First-principles data

We ran DFT-r2SCAN on a vacancy of Al next to interstitial H in theta-Al2O3 [C2/m] (charge -1, Cs symmetry) and found that its bond length H-O (at the defect) is 0.971 Å, its distance H···O (to the nearest acceptor that the defect's H faces) is 2.131 Å and its net spin moment is 1 μB.
We ran RPBE at r2SCAN's lattice on a complex of a Mg dopant on a Ti site and an interstitial H atom (Mg<sub>Ti</sub>–H<sub>i</sub>) in anatase titania [I4<sub>1</sub>/amd, #141] (net charge -1, C1 with pseudo-Cs symmetry) and found that its bond length H-O (at the defect) is 0.977 Å and its distance H···O (to the nearest acceptor that the defect's H faces) is 2.141 Å.